DFT results

BaSrHgP2 (Cmc21, no. 36); DFT-r2SCAN; conduction-band effective mass: 0.19 m0
ZnCd3TeSe3 (R3m, no. 160); DFT-r2SCAN; conduction-band effective mass: 0.10 m0
AgAlTe2 (I-42d, no. 122), ε_biax = +3% in the (100) plane, all other strains zero; mBJ; conduction-band effective mass: 0.18 m0
Cd5Be2STe6 (Cm); DFT-PBEsol; conduction-band effective mass: 0.11 m0
rhombohedral Bi2Te3, +0.8% [0001] uniaxial strain; HSE06+D3; conduction-band effective mass: 0.12 m0 [lab value: unstrained Bi2Te3 (tetradymite, R-3m): electron mass 0.58 m_e (density-of-states)]
SnHg3S4 (P-43m), -1% biaxial strain in the (001) plane; DFT-PBEsol (remark: doubtful: the gap is so narrow that the bands may be inverted); conduction-band effective mass: 0.29 m0
MgCu2SiTe4 (I-42m, no. 121); DFT-PBEsol (remark: doubtful); conduction-band effective mass: 0.10 m0
Cd4OS3 (Pmn21, no. 31), -3% [100] uniaxial strain; DFT-PBEsol; conduction-band effective mass: 0.09 m0
C7H5NO5 (P-1, no. 2), (100) in-plane biaxial strain of -0.8%; r²SCAN+D3(BJ) (remark: doubtful); conduction-band effective mass: 3.43 m0
RbCrSnSe4 (P1, no. 1), P1-ordered, unlike-pair fraction 67%; DFT-r2SCAN (remark: doubtful); conduction-band effective mass: 0.49 m0
scheelite-type SrMoO4, under 16 GPa; DFT-PBEsol (remark: doubtful); conduction-band effective mass: 2.91 m0
C5H13Cl3N2Mg (P21, no. 4); rVV10; conduction-band effective mass: 1.09 m0
C7H6N4Se3 (P-1, no. 2); DFT (LDA); conduction-band effective mass: 1.62 m0
Ag2Zn2AlGaTe6 (P1, no. 1); DFT-PBEsol (remark: doubtful: the gap is so narrow that the bands may be inverted); conduction-band effective mass: 0.07 m0
Na2Li2CaBi2 (R-3m, no. 166); HISS; conduction-band effective mass: 0.09 m0
alpha-quartz GeO2 (P3121); DFT-HSE06; conduction-band effective mass: 0.42 m0